Calculated properties

hexagonal PdMgLa in P-62m; RPBE; adsorption energy of C by RPBE: 1.96 eV; adsorption energy of C less that of O by RPBE: 4.876 eV
trigonal Zr2YN3 in P-3m1, (01-11)-oriented surface; DFT-LDA; surface energy: 2.21 J/m2